Computed values

The (110) surface of Cd2BeO3 [Cmc21] (ending in O over Cd, from the bulk band edges) was studied in DFT-r2SCAN, where its ionization energy equals 5.6 eV.
The (110) facet of chalcopyrite BeSiAs$_2$ (outermost layer BeSiAs$_2$, subsurface BeSiAs$_2$, from the bulk band edges) was studied in DFT-HSE06, where its ionization energy equals 5.5 eV.
Within DFT-HSE06, the (102) facet of Bi$_2$Sr$_5$O$_2$ [P4/mmm, #123] (outermost layer half a plane of Sr, subsurface Sr and Sr, from the bulk band edges) is found to have an ionization energy of 2.2 eV.
The (110) facet of MnK$_2$F$_4$ [I4/mmm, #139] (outermost layer half a plane of F, subsurface K$_2$MnF$_2$, from the bulk band edges) was studied in DFT-HSE06, where its ionization energy equals 6.0 eV.